When ScTeCl (Pmmn, #59) is calculated with rev-vdW-DF2, the me* is 1.30 m₀.
When ScGe3O6H3 (R3m) is calculated with WC, the me* is 0.86 m₀.
We ran PBEsol on Ga2Al4P3As3 (Pm, #6) ((001) in-plane biaxial strain of -0.5%) and found that its me* is 0.33 m₀.
When AgCd2GaS4 (Pmn21) (-1.5% biaxial strain in the (001) plane) is calculated with r2SCAN, the me* is 0.17 m₀.